According to DFT (PBEsol), a (100)-oriented film of BeZn₂Te₃ (approximately 8 Å thick, {110} in cubic notation, with oxygen replacing the outermost tellurium) has a VBM depth below vacuum of 6.14 eV. At the mBEEF level, the (010) surface of CoPTe (#14) (film thickness 5.8 Å) shows a VBM depth below vacuum of 5.21 eV. At the HSEsol level, the (010) surface of OsTe2 (Pnnm) (6.4 Å film) shows a VBM depth below vacuum of 5.24 eV. At the DFT (PBEsol) level, the (100) surface of Ga₂AlSb₃ (#36) (film thickness 19.4 Å) shows a VBM depth below vacuum of 4.57 eV. At the hybrid DFT (HSE06) level, the (010) surface of Na₄GaI₅ (#12) (film thickness 9.1 Å) shows a VBM depth below vacuum of 5.72 eV. At the HSEsol level, the (001) surface of YWN3 (C2/c) (11.6 Å film) shows a VBM depth below vacuum of 6.28 eV. At the DFT (r2SCAN) level, the (110) surface of TiSnS₃Se (#44) (film thickness 10.1 Å) shows a VBM depth below vacuum of 5.94 eV. At the hybrid DFT (HSE06) level, the (010) surface of BeZn₂S₃ (#44) (film thickness 5.5 Å) shows a VBM depth below vacuum of 6.44 eV. At the DFT (PBEsol) level, the (010) surface of AgTl₂CrCl₆ (#12) (film thickness 13.8 Å) shows a VBM depth below vacuum of 6.17 eV. According to hybrid DFT (HSE06), the (110) surface of HfNH (#216) (film thickness 8.7 Å) has a VBM depth below vacuum of 5.02 eV. At the hybrid DFT (HSE06) level, the (11-20) surface of LaAuO (#166) (film thickness 8.1 Å) shows a VBM depth below vacuum of 3.89 eV. According to optB88-vdW, a 2D form of HfZrSnS₆ (#146) (2-layer) has a VBM depth below vacuum of 6.91 eV. At the LAK level, the (110) surface of aluminium monoxycarbide (#122) (film thickness 9.4 Å) shows a VBM depth below vacuum of 5.18 eV. According to HISS, the (100) surface of Pb₃SSeTe (#12) (film thickness 13.0 Å) has a VBM depth below vacuum of 4.85 eV. At the DFT (PBEsol) level, a (001)-oriented film of CsAuTe (thickness ≈ 14 Å, Na substituted for the outermost Cs) shows a VBM depth below vacuum of 4.47 eV. At the DFT (r2SCAN) level, the (100) surface of ordered PbSe₀.₅Te₀.₅ (#129) (film thickness 8.9 Å) shows a VBM depth below vacuum of 4.73 eV. At the r²SCAN+rVV10 level, the (11-20) surface of magnesium carbodiimide (#194) (film thickness 8.1 Å) shows a VBM depth below vacuum of 5.33 eV. At the DFT (PBEsol) level, the (010) surface of BaCaSi (Pnma) (12.5 Å film) shows a VBM depth below vacuum of 2.81 eV. According to DFT-LDA, a 2D form of dichlorodioxomolybdenum(VI) (#26) (2-layer) has a VBM depth below vacuum of 8.16 eV. At the r²SCAN+D3(BJ)-ATM level, the (11-20) surface of InGa₂B₂P₅ (#160) (film thickness 3.6 Å) shows a VBM depth below vacuum of 5.76 eV. According to r²SCAN+rVV10, a 2D form of SrThBr₆ (#51) (number of layers: 1) has a VBM depth below vacuum of 6.97 eV. According to DFT (PBEsol), a neutral lanthanum vacancy (V_La) in a sheet of LaHI₂ (64-atom supercell) has a VBM depth below vacuum of 6.19 eV. According to TASK, a 2D form of GeSbTe (#52) (number of layers: 1) has a VBM depth below vacuum of 5.19 eV. According to DFT (r2SCAN), the (010) surface of Rb2Cd2OSe2 (C2/m) (8.5 Å film) has a VBM depth below vacuum of 4.62 eV. At the DFT (r2SCAN) level, the (100) surface of CsCNSe (#62) (film thickness 8.1 Å) shows a VBM depth below vacuum of 5.52 eV. According to DFT-LDA, a 2D form of ordered Sb₂S₀.₅Te₂.₅ (#8) (2-layer) (remark: doubtful) has a VBM depth below vacuum of 4.75 eV. According to r²SCAN+rVV10, a 2D form of AuNbS₃ (#11) (2-layer) has a VBM depth below vacuum of 5.78 eV. According to optB88-vdW, the (010) surface of TlHClBr (#8) (film thickness 10.0 Å) has a VBM depth below vacuum of 6.05 eV. At the hybrid DFT (HSE06) level, selenium at the sulfur position (Se_S) (site 2 of 3) in a sheet of ordered WS₁.₅Te₀.₅ (8.33% Se doping) (remark: doubtful) shows a VBM depth below vacuum of 6.24 eV. According to DFT-LDA, a 2D form of Hf₃TiS₅Se₃ has a VBM depth below vacuum of 5.90 eV. At the HISS level, the (11-20) surface of CdZn₄S₂Se₃ (#160) (film thickness 6.0 Å) shows a VBM depth below vacuum of 6.73 eV. At the N12-SX level, the (010) surface of Cd2HgSeTe2 (Cm) (6.8 Å film) shows a VBM depth below vacuum of 5.49 eV.